| Formula | System | Method | Remark | Log10 of the uptake rate on Mo(110) over that on Si3N4 (150 °C) | Log10 of the uptake rate on Mo(110) over that on Si3N4 (250 °C) | Log10 of the uptake rate on Mo(110) over that on Si3N4 (350 °C) |
|---|---|---|---|---|---|---|
| uncovered Mo(110) vs. NH$_2$/NH-terminated amorphous Si$_3$N$_4$ (4.3 and 4.3 per nm² respectively) | initial uptake of Mo(CO)6 after the inhibitor C6H6 (100 Pa; a full layer wherever it stays), precursor pressure of 10 Pa | transition-state theory on optB88-vdW//r2SCAN+rVV10 (no better than guessing on published processes) | r2SCAN+rVV10 missed its lab check on sticking probabilities; first steps on ideal surfaces, not a film's selectivity; one patch of a glass that a learned potential made; the slab has a lower form; this approach missed its lab check on selectivity; uptake on Mo(110) is rough | 3.6 | 2.6 | 2.0 |